Calculated properties

| Crystal | Space group | Theory | Remark | Mixing energy relative to Cs$_2$CdTiO$_4$ and Tl$_2$CdTiO$_4$ in the I$\bar{4}$ structure [meV per atom] |
|---|---|---|---|---|
| tetragonal Ti$_2$Cd$_2$TlCs$_3$O$_8$ | P$\bar{4}$ | r2SCAN50+SOC | doubtful: it includes the strain energy of another functional's geometry | 2.392 |